DFT results

r2SCAN+rVV10 with HSE06 band edges gives MoS₂ (0001) (R3m) on a CdS (111)A (F-43m) substrate a valence offset (film less substrate) of 0.07 eV and a conduction offset (film less substrate) of -0.63 eV.

r2SCAN+rVV10 with HSE06 band edges gives SrAg₅ (0001) (P6/mmm) deposited on CaMg₂As₂ (0001) (P-3m1) (remark: this method failed a lab check: a barrier's change between two metals on one substrate) an electron barrier of 1.04 eV and a hole barrier of 0.81 eV.

r²SCAN gives amorphous SiO₂/largely crystalline HfO₂ with a layer of Pm oxide at 10.9×10¹⁴ cations/cm² (remark: a learned potential made the glass; this method failed its lab check) a threshold shift of -0.833 V, an added thickness of 3.991 Å and an energy per cation from its crystalline oxide of -0.249 eV.

r2SCAN+rVV10 gives AgGaSe₂ (110) (I-42d) with a MoP (10-10) (P-6m2) overlayer (remark: this method failed a lab check: work of separation) a work of separation of 0.57 J/m².